Calculated properties

Q: What does r2SCAN+rVV10 with HSE06 band edges give for monolayer phosphorene on Re(0001) (remark: the sheet didn't stay whole; this method failed a lab check: a barrier's change between two contacts, against spectra)?
A: The n-type Schottky barrier is 0.597 eV and the p-type Schottky barrier is 0.92 eV.

Task: estimate the r2SCAN+rVV10 with HSE06 band edges result for potassium (100) deposited on silver zinc tin sulfide (001) (remark: this method failed a lab check: a barrier's change between two metals on one substrate).
Answer: n-type Schottky barrier 0.17 eV and p-type Schottky barrier 1.16 eV

Q: What does r2SCAN with HSE06 band edges give for iron/In<sub>2</sub>AsP (110) (remark: this method failed a lab check: a barrier's change between two contacts on one III–V crystal; this method failed a lab check: a barrier's change between two nitrides or other such compounds on Si or Ge)?
A: The n-type Schottky barrier is -0.12 eV and the p-type Schottky barrier is 0.88 eV.

Task: estimate the r2SCAN+rVV10 with HSE06 band edges result for TmTl (100) deposited on zinc aluminate (100) (remark: this method failed a lab check: a barrier's change between two metals on one substrate; 4f levels left out).
Answer: n-type Schottky barrier 1.93 eV and p-type Schottky barrier 4.11 eV

Task: estimate the r2SCAN with HSE06 band edges result for yttrium/diamond (111) (remark: this method failed its lab check).
Answer: n-type Schottky barrier 3.96 eV and p-type Schottky barrier 1.34 eV

Task: estimate the r2SCAN with HSE06 band edges result for rhodium germanide/aluminum phosphide (001) (remark: this method failed a lab check: a barrier's change between two contacts on one III–V crystal; this method failed a lab check: a barrier's change between two nitrides or other such compounds on Si or Ge).
Answer: n-type Schottky barrier 0.76 eV and p-type Schottky barrier 1.50 eV

Task: estimate the r2SCAN+rVV10 with HSE06 band edges result for molybdenum (111) deposited on germanium selenide (100) (remark: this method failed a lab check: a barrier's change between two metals on one substrate).
Answer: n-type Schottky barrier 0.48 eV and p-type Schottky barrier 0.86 eV

Q: What does r2SCAN+rVV10 with HSE06 band edges give for niobium ditelluride (20-1) deposited on silicon carbide (110) [F-43m] (remark: this method failed a lab check: a barrier's change between two metals on one substrate)?
A: The n-type Schottky barrier is 0.50 eV and the p-type Schottky barrier is 1.72 eV.

Q: What does HSE06 give for La substituting for Ti at the TiSi(010)/Si(110) interface (sheet concentration of 1.59×10¹⁴ atoms/cm²) (remark: a lone dopant may differ; an idealized interface; the same calculation in r2SCAN failed its lab check)?
A: The electron Schottky barrier height is 0.24 eV and the Schottky barrier height for holes is 0.91 eV.

Q: What does r2SCAN with HSE06 band edges give for Rh on Ga2AsSb(001) (remark: this method failed a lab check: a barrier's change between two contacts on one III–V crystal; this method failed a lab check: a barrier's change between two nitrides or other such compounds on Si or Ge)?
A: The n-type Schottky barrier is 0.20 eV and the p-type Schottky barrier is 0.21 eV.

Q: What does r2SCAN with HSE06 band edges give for calcium digermanide/c-BN (110) (remark: this method failed its lab check)?
A: The n-type Schottky barrier is 2.03 eV and the p-type Schottky barrier is 3.75 eV.

Q: What does r²SCAN give for Sb_Si substitutional impurity at the TiSi(101)∥Si(001) interface (sheet concentration of 1.69×10¹⁴ atoms/cm²) (remark: a nearly equal site gives another shift; an idealized interface; this method failed its lab check)?
A: The electron Schottky barrier height is 0.10 eV and the Schottky barrier height for holes is 0.68 eV.

Q: What does r2SCAN+rVV10 with HSE06 band edges give for diplatinum silicide (112) deposited on zinc tin phosphide (110) (remark: this method failed a lab check: a barrier's change between two metals on one substrate)?
A: The n-type Schottky barrier is 0.73 eV and the p-type Schottky barrier is 0.98 eV.

Task: estimate the r2SCAN with hybrid band edges result for amorphous SiTiO4 on 3C-SiC (remark: a learned potential made the glass; this method failed its lab check).
Answer: conduction band lineup (SiTiO<sub>4</sub> measured from 3C-SiC) 1.891 eV and valence band lineup (3C-SiC measured from SiTiO<sub>4</sub>) 2.466 eV

Task: estimate the r2SCAN+rVV10 with HSE06 band edges result for yttrium antimonide (100) deposited on zinc oxide (10-10) (remark: this method failed a lab check: a barrier's change between two metals on one substrate).
Answer: n-type Schottky barrier 0.00 eV and p-type Schottky barrier 2.52 eV

Task: estimate the r2SCAN+rVV10 with HSE06 band edges result for I41/amd YSi2(103) on Pnma Sn2S3(001) (remark: this method failed a lab check: a barrier's change between two metals on one substrate).
Answer: n-type Schottky barrier 0.23 eV and p-type Schottky barrier 1.00 eV